Calculated properties

When ordered AgIn0.5Ga0.5Te2 (space group I-4, #82) is calculated with DFT (r2SCAN), the average volume per atom is 32.4 Å^3/atom.